First-principles data

1. LiNbO3-type LiTaO₃: DFT-HSE06 calculated least direct gap 5.46 eV, calculated band gap with spin-orbit coupling 5.31 eV; vs measured: smallest direct gap 4.9 eV (298 K), band gap 4.7 eV
2. cubic BaNbO₃ (100), slab: large: DFT-r2SCAN adsorption energy of H by r2SCAN -0.41 eV
3. ZnBe₃Te₄ (space group P4̄3m): DFT-r2SCAN energy of the cheapest swap of two unlike atoms -0.09 eV
4. Rb2Au12Sn7 (space group P-3): DFT-r2SCAN shear modulus 16 GPa, Young's modulus 45 GPa
5. Cu₂BeGeTe₄ (space group I4̄): the study of doping limits (r2SCAN, against HSE06's band edges) n-type doping limit below the conduction-band bottom 0.19 eV, p-type doping limit above the valence-band top -0.15 eV
6. ZrTi2O6 (space group P1): DFT-HSE06 calculated band gap 4.38 eV
7. ZrMoAl (space group Cmcm): DFT-r2SCAN bulk modulus 152 GPa
8. LaPd₂Ga₃ (space group P6/mmm): DFT-r2SCAN bulk modulus 113 GPa
9. Dy₂Fe₁₄Al₃ (space group R3m): DFT-r2SCAN formation energy -0.13 eV/atom
10. Na24Er7GaBr48 (space group P-1): r2SCAN+rVV10 density 4.16 g/cm³, energy above competing phases 16 meV/atom
11. ordered AgGaSe₀.₅S₁.₅ (201̄) (space group C2): DFT-r2SCAN surface energy 0.43 J/m2
12. LaNi4As2 (space group P42/mnm): DFT-r2SCAN (remark: the magnetic order is undecided) net magnetic moment 0.08 μB/atom